Q: What does PBE give for Mg$_{5}$O$_{7}$Zn$_{2}$ in C2/m ((100) in-plane biaxial strain of -1.5%)?
A: The atomic volume is 9.6 Å³/atom.

Q: What does GFN1-xTB (tight binding) give for Se$_{7}$TeW$_{4}$ in Cm ((100) in-plane biaxial strain of -1.2%) (remark: doubtful)?
A: The electron effective mass is 0.50 m₀.

Q: What does PBEsol give for Mg$_{3}$PbS$_{4}$ in R3m?
A: The atomic volume is 25.0 Å³/atom.

Q: What does PBEsol give for BGa$_{2}$P$_{3}$ in Imm2 (ε$_{biax}$ = +3% in the (001) plane, all other strains zero) (remark: without LO-TO splitting)?
A: The top zone-centre optical mode is 650 cm^-1.